First-principles data

We ran r2SCAN+rVV10 on amorphous Zn49Si30In21 oxide (remark: a learned potential made the glass) and found that its ion-clamped dielectric constant is 3.40 and its ε(0) is 10.9. When amorphous Sn0.73Ga0.21Zr0.06O1.895 is calculated with r2SCAN+rVV10 (remark: a learned potential made the glass), the ion-clamped dielectric constant is 4.27 and the ε(0) is 15.8. We ran r2SCAN+rVV10 on amorphous Ge16P6Se67Si11 (remark: a learned potential made the glass) and found that its ion-clamped dielectric constant is 5.53 and its ε(0) is 7.24. When amorphous Si77Zr18B5 oxynitride with 26% N is calculated with r2SCAN+rVV10 (remark: a learned potential made the glass), the ion-clamped dielectric constant is 3.04 and the ε(0) is 7.14. We ran r2SCAN+rVV10 on amorphous Hf0.62Al0.27La0.11O1.81 (remark: a learned potential made the glass) and found that its ion-clamped dielectric constant is 3.99 and its ε(0) is 17.1. We ran r2SCAN+rVV10 on amorphous Hf62Al38 oxide (remark: a learned potential made the glass) and found that its ion-clamped dielectric constant is 3.89 and its ε(0) is 17.2. When amorphous Hf0.71Ta0.12Al0.1Zr0.07O2.01 is calculated with r2SCAN+rVV10 (remark: a learned potential made the glass), the ion-clamped dielectric constant is 4.29 and the ε(0) is 19.6. When amorphous Zr67Ti33 oxide is calculated with r2SCAN+rVV10 (remark: a learned potential made the glass), the ion-clamped dielectric constant is 5.01 and the ε(0) is 27.3. When amorphous Sn0.52Zn0.32W0.16O1.84 is calculated with r2SCAN+rVV10 (remark: a learned potential made the glass), the ion-clamped dielectric constant is 4.10 and the ε(0) is 13.8. We ran r2SCAN+rVV10 on amorphous Si49Al26B25 oxide (remark: a learned potential made the glass) and found that its ion-clamped dielectric constant is 2.23 and its ε(0) is 4.25. When amorphous Se50Si39Te11 is calculated with r2SCAN+rVV10 (remark: a learned potential made the glass), the ion-clamped dielectric constant is 5.66 and the ε(0) is 7.28. When amorphous AlHfOxNy (Al:Hf = 83:17, O:N = 72:28) is calculated with r2SCAN+rVV10 (remark: a learned potential made the glass), the ion-clamped dielectric constant is 3.65 and the ε(0) is 11.4.